Simulation summary

| Crystal | Case | Method | Remark | F 1s XPS binding energy referred to the vacuum level of the surface before adsorption and calibrated to a single measured peak [eV] |
|---|---|---|---|---|
| clean monoclinic HfO2(-111) surface | F atom (bonded to C, and to Hf of the surface) of intact adsorbed hexafluoroacetylacetone (enol), coverage 0.76 × 10¹⁴ cm⁻² | r²SCAN ΔSCF on r²SCAN+rVV10 geometries | its lab check passed, but had no case like this; at best metastable, as a reacted form is lower | 692.95 |
| hydroxylated α-Al2O3(0001), with 15.3 bridging OH per nm² | F atom (bonded to Si; accepting an H bond from O; one of 2 alike) of intact adsorbed SiF2, coverage 0.73 per nm² | r²SCAN ΔSCF on r²SCAN+rVV10 geometries | its lab check passed, but had no case like this | 689.97 |
| dehydrated amorphous SiO2 surface exposing strained silicon atoms and bearing 1.4 free OH groups per square nanometer | F atom (bonded to Hf; one of 3 alike) of intact adsorbed HfF4, coverage 0.69 × 10¹⁴ cm⁻² | r²SCAN ΔSCF on r²SCAN+rVV10 geometries | its lab check passed, but had no case like this; one small patch, and a learned potential made the glass; the surface is metastable, as it has a lower form; partly dissociated, with a bond stretched by over 18%; at best metastable, as a reacted form is lower | 690.91 |